| formula | symmetry | case | method | remark | mean magnitude of the group velocity on the Fermi surface [10⁵ m/s] |
|---|---|---|---|---|---|
| Li2PtZn | P4/mmm | - | DFT (PBEsol) | doubtful | 4.902 |
| TlPb2 | P6/mmm | - | revPBE | doubtful | 9.227 |
| LiIr | P-6m2 | - | rev-vdW-DF2 | doubtful | 4.943 |
| CoCuAl2 | P4/mmm | P = 4 GPa | DFT (PBE) | doubtful | 5.808 |
| PdAu3 | Pm-3m | keeping the NiAu3 lattice | DFT (PBEsol) | doubtful | 9.717 |
| SiCu3 | Pm-3m | keeping the PtCu3 lattice | DFT (PBE) | doubtful | 9.378 |
| FePdPt2 | P4/mmm | on the lattice of FePdNi2 | DFT (PBEsol) | doubtful | 3.157 |
| CsCl-type AlRh | - | keeping the MnRh lattice | r2SCAN+rVV10 | doubtful | 5.304 |
| TaMo | Pm-3m | - | optB88-vdW | doubtful | 7.860 |
| ZnPbS2 | P4mm | P = 4 GPa | LDA (VWN) | - | 4.992 |
| EuGe2-type calcium disilicide | P-3m1 | - | DFT (PBEsol) | doubtful | 6.556 |
| 2H-elemental silver | - | - | WC | doubtful | 13.39 |
| CsCl-type MgPd | Pm-3m | - | DFT (PBEsol) | doubtful | 7.821 |
| TiNbN2 | P4/mmm | +2.4% biaxial strain in the (110) plane, other dimensions held | DFT (r2SCAN) | doubtful | 7.158 |
| NiAs-type scandium monotelluride | - | (0001) biaxial strain, ε∥ = +3%, ε⊥ = 0 | DFT (PBE) | doubtful | 3.202 |
| NbAu2 | P6/mmm | P = 3 GPa | WC | doubtful | 6.341 |